Simulation summary

Sm-Ru-Ga compound Sm2RuGa3 (space group P63/mmc, #194), neutral vacant Ga site, gallium-rich environment by DFT (r2SCAN) => defect formation energy 2.49 eV
scandium zirconium nitride (Sc3ZrN3) (space group I-43m, #217), neutral vacant N site, nitrogen-rich environment by DFT (r2SCAN) => defect formation energy 4.75 eV
ScSbTe3 (space group R3m), neutral Sb vacancy, Sb-rich by r2SCAN+rVV10 => defect formation energy 0.23 eV
scheelite-type HfGeO4, neutral vacant O site, oxygen-rich environment by DFT (r2SCAN) => defect formation energy 4.49 eV